DFT results

Task: estimate the DD-r2SCAN result for the N interstitial in baddeleyite-type hafnium(IV) oxide (total spin moment of 1 μB in the +2 charge state and 0 μB in the +1 charge state) (remark: other motions may carry the capture; such barriers missed their lab check, and real ones can be far lower).
Answer: Marcus barrier for electron capture in charge state +2 0.53 eV